crystal  symmetry  case  method  result
intermetallic La3In5  Cmcm  -  r2SCAN meta-GGA  unit-cell parameter a 10.46 Å; b lattice parameter 8.475 Å; c 10.69 Å
InGa2P3  P3m1  -  r2SCAN meta-GGA  unit-cell parameter a 3.958 Å; c 19.49 Å
Nb6CN2  P312  As-for-N substitution (site 2 of 2), 1-in-6 replacement  r2SCAN meta-GGA  unit-cell parameter a 5.444 Å; c 5.032 Å; doped-site bond distance d_avg, averaged over the 6 nearest neighbours 2.421 Å; change in average atomic volume 5.404 %
K2AuCoO4 (potassium gold cobalt oxide)  Pm  Mn-for-Co substitution, 1-in-4 replacement  HSE06 hybrid DFT  unit-cell parameter a 5.728 Å; b lattice parameter 4.398 Å; c 11.93 Å; doped-site bond distance d_avg, averaged over the 4 nearest neighbours 1.876 Å; change in average atomic volume -0.061 %
Ti2Te (titanium telluride)  I4/mmm  -  r2SCAN meta-GGA  unit-cell parameter a 3.536 Å; c 8.753 Å
La2PtNi4Sb3 (lanthanum platinum nickel antimonide)  C222  As-for-Sb substitution (5-fold site), 1-in-9 replacement  r2SCAN meta-GGA  unit-cell parameter a 6.133 Å; b lattice parameter 6.177 Å; c 10.11 Å; doped-site bond distance d_avg, averaged over the 5 nearest neighbours 2.344 Å; change in average atomic volume -1.515 %
PoSe3  Im-3m  -  r2SCAN meta-GGA  unit-cell parameter a 5.920 Å; calculated density 7.137 g/cm3; average distance from each atom to its closest neighbor 2.960 Å; minimum nearest-neighbour distance 2.960 Å
K2LiNiF6 (potassium lithium nickel fluoride)  Fm-3m  Rb-for-K substitution, 1-in-6 replacement  DFT (PBEsol)  unit-cell parameter a 7.911 Å; doped-site bond distance d_avg, averaged over the 12 nearest neighbours 2.828 Å; change in average atomic volume 1.430 %
La4N2O3  C2/m  -  r2SCAN meta-GGA  unit-cell parameter a 12.21 Å; b lattice parameter 3.696 Å; c 9.390 Å
niobium subcarbide (Nb2C)  Pbcn  -  r2SCAN meta-GGA  unit-cell parameter a 4.959 Å; b lattice parameter 6.259 Å; c 5.428 Å
CsCl-type RhIn  Pm-3m  Zr substituting for In, 12.5% Zr  r2SCAN meta-GGA  unit-cell parameter a 3.211 Å; doped-site bond distance d_avg, averaged over the 8 nearest neighbours 2.779 Å; change in average atomic volume 0.698 %
Ge3C2  Imm2  -  r2SCAN meta-GGA  unit-cell parameter a 3.359 Å; b lattice parameter 17.06 Å; c 4.783 Å; calculated density 5.863 g/cm3; average distance from each atom to its closest neighbor 2.033 Å; mean nearest-neighbour (NN) distance of germanium for a coordination number of 2 2.061 Å